Simulation summary

| formula | system | method | remark | result |
|---|---|---|---|---|
| amorphous In-Ga-Zn oxide (In:Ga:Zn = 3:1:1) | O atom (bonded to 2 In and 1 Zn; 2.70 Å from the defect) at an O vacancy (charge +2; the missing O was bonded to 2 In and 2 Zn; nearest metals In at 2.2 Å, In at 2.3 Å, Zn at 2.4 Å, Zn at 2.8 Å and Zn at 3.0 Å) | LAK on r²SCAN geometries | such values missed their lab check; a learned potential made the glass | electric quadrupole coupling constant C_Q of the O-17 nucleus -3.24 MHz |
| amorphous InGaZnO4 of low density (4.75 g/cm³) | O atom (bonded to 2 In and 1 Ga; to 2 In, 1 Ga and 1 Zn without the defect; 2.91 Å from the defect) at interstitial H (charge -1; as H on metal; nearest metals Ga at 1.6 Å, In at 2.9 Å, Zn at 2.9 Å, In at 3.1 Å and Zn at 3.1 Å) | r²SCAN | such values missed their lab check; a learned potential made the glass; the structure isn't a minimum in HSE06; usually not the lowest form at this charge; includes a lasting rearrangement of the glass | electric quadrupole coupling constant C_Q of the O-17 nucleus 4.54 MHz; quadrupole asymmetry parameter η 0.51 |
| a-InGaZnO (In:Ga:Zn = 1:3:6) | O atom (bonded to 1 Ga and 3 Zn; 3.59 Å from the defect) at an O vacancy (charge 0; the missing O was bonded to 1 In, 1 Ga and 2 Zn; nearest metals Ga at 1.7 Å, Zn at 1.7 Å, Zn at 1.9 Å, In at 2.8 Å and Ga at 3.5 Å) | LAK on r²SCAN geometries | such values missed their lab check; a learned potential made the glass | electric quadrupole coupling constant C_Q of the O-17 nucleus 3.89 MHz |
| a-InGaZnO (In:Ga:Zn = 3:1:2) | O atom (bonded to 2 In and 1 Zn; 2.93 Å from the defect) at interstitial H (charge -1; as H on metal; nearest metals Zn at 1.7 Å, In at 1.9 Å, In at 2.8 Å, Zn at 3.0 Å and Zn at 3.2 Å) | LAK on r²SCAN geometries | such values missed their lab check; a learned potential made the glass; usually not the lowest form at this charge; includes a lasting rearrangement of the glass | electric quadrupole coupling constant C_Q of the O-17 nucleus 3.78 MHz |
| a-InGaZnO (In:Ga:Zn = 1:4:1) | O atom (bonded to 1 In, 1 Ga and 1 Zn at 1.87 to 2.21 Å), pristine, quenched model 1 | r²SCAN | such values missed their lab check; a learned potential made the glass | electric quadrupole coupling constant C_Q of the O-17 nucleus 4.65 MHz; quadrupole asymmetry parameter η 0.47 |
| a-InGaZnO (In:Ga:Zn = 2:2:1) | O atom (bonded to 1 In, 1 Ga and 1 Zn at 1.86 to 2.09 Å), pristine, quenched model 2 | r²SCAN with semicore states | such values missed their lab check; a learned potential made the glass; the sign means little, as η is near 1 | electric quadrupole coupling constant C_Q of the O-17 nucleus -3.48 MHz |
| amorphous In-Ga oxide (In:Ga = 3:1) | O atom (bonded to 2 In and 1 Ga; 2.15 Å from the defect) at an O vacancy holding two H (charge +2; as one H on metal and a hydroxyl; the missing O was bonded to 1 In and 2 Ga; nearest metals In at 1.8 Å, Ga at 1.8 Å, Ga at 2.7 Å, Ga at 2.9 Å and Ga at 3.5 Å) | LAK on r²SCAN geometries | such values missed their lab check; a learned potential made the glass | electric quadrupole coupling constant C_Q of the O-17 nucleus 4.21 MHz |
| a-InGaZnO (In:Ga:Zn = 2:1:2) | O atom (bonded to 1 In, 1 Ga and 1 Zn; 3.52 Å from the defect) at an O vacancy holding two H (charge +2; as one H on metal and a hydroxyl; the missing O was bonded to 2 In and 2 Zn; nearest metals In at 2.2 Å, In at 2.6 Å, Zn at 2.7 Å, Zn at 3.0 Å and In at 3.8 Å) | LAK on r²SCAN geometries | such values missed their lab check; a learned potential made the glass; the structure isn't a minimum in HSE06 | electric quadrupole coupling constant C_Q of the O-17 nucleus 3.86 MHz |
| a-InGaZnO (In:Ga:Zn = 1:3:2) | O atom (bonded to 1 In and 2 Ga; 3.24 Å from the defect) at an O vacancy (charge 0; the missing O was bonded to 2 In and 1 Ga; nearest metals In at 1.6 Å, Ga at 1.9 Å, In at 2.0 Å, Ga at 3.2 Å and Ga at 3.2 Å) | HSE06 on r²SCAN geometries | such values missed their lab check; a learned potential made the glass | electric quadrupole coupling constant C_Q of the O-17 nucleus 5.65 MHz |
| a-InGaZnO (In:Ga:Zn = 2:1:1) | O atom (bonded to 2 In and 1 Ga; to 3 In and 1 Ga without the defect; 3.34 Å from the defect) at an O vacancy (charge 0; the missing O was bonded to 4 In; nearest metals In at 1.9 Å, In at 2.2 Å, In at 2.6 Å, In at 2.7 Å and Zn at 3.2 Å) | LAK on r²SCAN geometries | such values missed their lab check; a learned potential made the glass | electric quadrupole coupling constant C_Q of the O-17 nucleus 5.29 MHz |
| a-InGaZnO (In:Ga:Zn = 5:1:6) | O atom (bonded to 4 Zn; 3.46 Å from the defect) at an O vacancy (charge +2; the missing O was bonded to 2 In and 1 Zn; nearest metals Zn at 2.1 Å, In at 2.4 Å, In at 2.4 Å, Zn at 3.0 Å and In at 3.3 Å) | r²SCAN | such values missed their lab check; a learned potential made the glass; includes a lasting rearrangement of the glass | electric quadrupole coupling constant C_Q of the O-17 nucleus 1.41 MHz; quadrupole asymmetry parameter η 0.73 |
| a-InGaZnO (In:Ga:Zn = 5:1:3) | O atom (bonded to 2 In and 2 Zn; 3.62 Å from the defect) at interstitial H (charge +1; as a hydroxyl; nearest metals Zn at 2.3 Å, In at 2.6 Å, In at 2.7 Å, In at 2.8 Å and In at 2.9 Å) | LAK on r²SCAN geometries | such values missed their lab check; a learned potential made the glass | electric quadrupole coupling constant C_Q of the O-17 nucleus 2.03 MHz |